We ran DFT (PBEsol) on monoclinic Ni-Al compound NiAl5 (001) [P2/m, monoclinic] (12.9 Å film) (remark: doubtful: the cells may differ in a second way, such as a distortion that only some of them made, so their differences needn't come from the stated change) and found that its density of states within about 0.2 eV of the Fermi level is 0.461 states/eV per atom.

We ran DFT (PBEsol) on orthorhombic iron nickel boride (FeNiB2) [Pmc2_1, orthorhombic] (remark: doubtful) and found that its density of states within about 0.2 eV of the Fermi level is 0.228 states/eV per atom.

We ran DFT-LDA on monoclinic Rh-Al compound Rh2Al9 (001) [P2_1/c, monoclinic] (4.3 Å film) and found that its density of states within about 0.2 eV of the Fermi level is 0.517 states/eV per atom.

When rhombohedral sodium molybdenum oxide (NaMoO2) [R-3m, rhombohedral] is calculated with DFT-LDA, the density of states within about 0.2 eV of the Fermi level is 0.266 states/eV per atom and the mean Fermi velocity is 6.336 10⁵ m/s.